Simulation summary

Compound  Case  Theory  Remark  lg θeq for molecular adsorption at 250 °C, with no reactions considered
methylated amorphous SiO2 with 2.8 Si-CH3/nm² and 1.4 OH/nm² (model of SiOCH)  Mo(C6H6)2 adsorbed, 1.45 nm² slab cell, gas phase at 10 Pa  transition-state theory on HSE06-D3(BJ)//r²SCAN+rVV10  not checked against measurements; a structure isn't fully relaxed; one patch of a glass that a learned potential made; the slab may have a lower form  -5.7
β-Si3N4(0001) surface with OH and NH densities of 6.0 and 6.0 nm⁻², respectively  MoF6 adsorbed, 1.50 nm² slab cell, gas phase at 10 Pa  transition-state theory on optB88-vdW//r²SCAN+rVV10  not checked against measurements; includes a surface proton's move; the slab has a lower form  -7.4